First-principles data

Calculations on the (10-10) facet of hcp cadmium (15.2 Å film) with r2SCAN+rVV10 yield an E_vac − EF of 4.10 eV. In experiments on Cd (P63/mmc), the work function is 4.12 eV.
With MACE-MPA-0+D3(BJ) (machine-learned potential), we obtain for InAl2GaO6 in R3 a C44 of 93.69 GPa, a Γ-point frequency of the computational cell's topmost phonon branch of 685.7 cm^-1, an alloy formation enthalpy from the R3 parent compounds InAl3O6 and InGa3O6 of 9.318 meV atom⁻¹, a Poisson's ratio (Voigt–Reuss–Hill average) of 0.290, a polycrystalline longitudinal elastic wave velocity vl of 7.786 km/s and a S-wave velocity of the polycrystalline material of 4.234 km/s.